DFT results

crystal  case  theory  shortest bond length from As to hydroxide [Å]  longest bond length from As to hydroxide [Å]
neutral complex [As(OH)<sub>3</sub>] in water  trigonal pyramidal, singlet  B3LYP-D4/C-PCM with no outer waters  1.812  1.828